Simulation summary

K$_{8}$Br$_{4}$Cl$_{3}$ (space group #12) by r2SCAN+rVV10 → effective mass of electrons 0.96 m_e
K$_{3}$HSe$_{2}$O$_{8}$ (space group #15), positive charge carriers (holes) by r2SCAN + SOC (remark: The holes are so heavy that they may hop rather than move in bands, which the calculation assumes) → maximum power factor divided by relaxation time at 600 K 8.6 ×10¹⁰ W/(m K² s), maximum power factor divided by relaxation time at 900 K 8.4 ×10¹⁰ W/(m K² s)
Mn2CoNi2PtAl2 (space group P-4m2) by r2SCAN + SOC → magnetocrystalline anisotropy K 0.10 MJ/m³, E$_{MCA}$ 0.013 meV per magnetic atom
CuHgSI (space group Pna21) by r2SCAN+rVV10 → size of the Hg NMR quadrupolar coupling C$_{Q}$ 524 MHz, position of the highest-frequency peak in the mercury NQR spectrum 263 MHz
Sr$_{3}$Au$_{2}$Zn$_{2}$Sb$_{4}$ (space group #164) by r2SCAN+rVV10 → V$_{zz}$(Au) 41.3 ×10²¹ V/m², η of the EFG at Au 0.00, size of the Au NMR quadrupolar coupling C$_{Q}$ 547 MHz, position of the highest-frequency peak in the gold NQR spectrum 273 MHz
SrIr$_{4}$Zn$_{8}$ (space group #139), 193Ir Mössbauer effect by r²SCAN → QS(Ir) -5.02 mm/s, V$_{zz}$(Ir) -32.3 ×10²¹ V/m², η of the EFG at Ir 0.21
Tb$_{3}$CuSiSe$_{7}$ (space group #173), Cu-on-Tb antisite by HSE (remark: further charges may be stable; 4f levels left out) → (0/-1) level relative to the valence band maximum 0.34 eV
Al$_{0.8}$Si$_{0.2}$O$_{1.37}$N$_{0.15}$ on top of GaN by r2SCAN with hybrid band edges (remark: a learned potential made the glass; this method missed its lab check) → valence-band edge of the semiconductor above that of the insulator 0.703 eV
Al$_{3}$Lu on top of SiO$_{2}$ by r²SCAN (remark: a learned potential made the glass) → unrelaxed work of adhesion 1.349 J/m2
wolframite-type ScTaO$_{4}$ (space group #13), substitutional W on the Ta site by r2SCAN with HSE06 band edges → unpaired-electron count n$_{unp}$ at a net charge of -1 2
anti-Th3P4-type La$_{4}$Bi$_{3}$ by r2SCAN+rVV10 → size of the Bi NMR quadrupolar coupling C$_{Q}$ 160 MHz, position of the highest-frequency peak in the bismuth NQR spectrum 26.7 MHz
K(HF)(H2PO4) (space group P21/c), holes by r2SCAN + SOC (remark: The holes are so heavy that they may hop rather than move in bands, which the calculation assumes) → maximum power factor divided by relaxation time at 300 K 2.9 ×10¹⁰ W/(m K² s), maximum power factor divided by relaxation time at 900 K 2.4 ×10¹⁰ W/(m K² s)
amorphous Zr$_{18.18}$Al$_{18.18}$O$_{63.64}$, Co interstitial, avg. over sites by HSE (remark: this method failed its lab check; a learned potential made the glass; only 3 of 6 sites gave a value) → effective Hubbard correlation energy U of the defect in the +3 charge state 1.01 eV
I4$_{1}$/a BaMoO$_{4}$(112)/R$\bar{3}$m TlBiS$_{2}$(0001) stack by r2SCAN+rVV10 with HSE06 band edges (remark: this method missed its lab check) → conduction-band edge of the film above that of the substrate 1.41 eV
Bi3In5S12 (space group C2/m), holes by HSE06 + SOC → maximum power factor divided by relaxation time at 900 K 9.2 ×10¹⁰ W/(m K² s)
ScIr$_{2}$Ga$_{3}$ (space group #63) by r²SCAN → V$_{zz}$(Ir) -16.7 ×10²¹ V/m², η of the EFG at Ir 0.57